Calculated properties

| compound | space group | system | theory | remark | result |
|---|---|---|---|---|---|
| Sc2O3 | Ia-3 | temperature: 600 | Boltzmann equation in PET-MAD, on a structure that the potential relaxed and DFT didn't | - | mean lattice thermal conductivity at 600 K by the Boltzmann equation in a learned potential 6.41 W/(m K); lattice thermal conductivity in its best direction at 600 K by the Boltzmann equation in a learned potential 6.41 W/(m K); lattice thermal conductivity in its worst direction at 600 K by the Boltzmann equation in a learned potential 6.41 W/(m K); ratio of the best direction's lattice thermal conductivity to the worst's at 600 K by the Boltzmann equation in a learned potential 1.00; mean lattice thermal conductivity with one isotope of each element at 600 K by the Boltzmann equation in a learned potential 6.41 W/(m K); mean width of the phonons, as a share of their frequency, at 600 K by the Boltzmann equation in a learned potential 3.20 % |
| CrPO4 (chromium phosphate) | Cmcm | temperature: 600 | Boltzmann equation in PET-OMat, on a structure that the potential relaxed and DFT didn't | - | mean lattice thermal conductivity at 600 K by the Boltzmann equation in a learned potential 12.03 W/(m K); lattice thermal conductivity in its best direction at 600 K by the Boltzmann equation in a learned potential 14.34 W/(m K); lattice thermal conductivity in its worst direction at 600 K by the Boltzmann equation in a learned potential 10.81 W/(m K); ratio of the best direction's lattice thermal conductivity to the worst's at 600 K by the Boltzmann equation in a learned potential 1.33; mean lattice thermal conductivity with one isotope of each element at 600 K by the Boltzmann equation in a learned potential 12.07 W/(m K); mean width of the phonons, as a share of their frequency, at 600 K by the Boltzmann equation in a learned potential 1.85 % |
| AlCrMgO4 spinel | Imma | temperature: 600 | Boltzmann equation in PET-OMat, on a structure that the potential relaxed and DFT didn't | without scattering by spins | mean lattice thermal conductivity at 600 K by the Boltzmann equation in a learned potential 14.97 W/(m K); lattice thermal conductivity in its best direction at 600 K by the Boltzmann equation in a learned potential 16.03 W/(m K); lattice thermal conductivity in its worst direction at 600 K by the Boltzmann equation in a learned potential 13.26 W/(m K); ratio of the best direction's lattice thermal conductivity to the worst's at 600 K by the Boltzmann equation in a learned potential 1.21; mean lattice thermal conductivity with one isotope of each element at 600 K by the Boltzmann equation in a learned potential 15.07 W/(m K); lattice thermal conductivity along a at 600 K by the Boltzmann equation in a learned potential 13.26 W/(m K) |